Calculated properties

At the rev-vdW-DF2 level, an ordered monolayer of the carboxylic acid C11H5F17O2 (R-COOH → RCOO* + H*, R = 1H,1H,2H,2H-perfluorodecyl, H* on a surface anion) on clean rutile GeO₂ (110) surface (2.24 molecules per nm², 2 per cell) (remark: this kind of calculation missed its lab check; sensitive to the slab's thickness) shows a monolayer thickness (top atom of the uncoated surface to top atom of the molecules, excluding H) of 10.5 Å.